1. Mo(110), with half a layer of O in threefold hollows (2×1), surface O atom (bonded to 3 Mo, and to Al of the adsorbate; 0.1 Å above the adsorbate-free surface's top heavy atom) beside intact adsorbed AlMe2(OiPr), coverage 0.89 per nm²: r2SCAN+rVV10 (remark: at best metastable, as a reacted form is lower) min. O-Mo bond distance 2.07 Å, largest bond length d(O–Mo) 2.17 Å, d(O–Al_ads) 1.85 Å